Co$_{2}$Al$_{5}$ (space group P6$_{3}$/mmc, hexagonal), Co-site Zn (6-fold site), 1 in 8; AM05; density of electronic states g(E) within roughly 0.4 eV on either side of the Fermi level 0.331 states/eV per atom
Mo3S3Br (space group R-3), neutral Br-on-Mo antisite, 28-atom cell; GGA-PBEsol; density of electronic states g(E) within roughly 0.4 eV on either side of the Fermi level 0.452 states/eV per atom
Pt$_{3}$Ag$_{4}$ (space group R3, rhombohedral), neutral antisite Pt on the Ag sublattice (site 1 of 2), 28-atom cell; GGA-PBEsol; density of electronic states g(E) within roughly 0.4 eV on either side of the Fermi level 0.699 states/eV per atom
HfNb2VN4 (space group P3m1), neutral Hf-on-Nb antisite (site 1 of 2), 32-atom cell; TM; density of electronic states g(E) within roughly 0.4 eV on either side of the Fermi level 0.333 states/eV per atom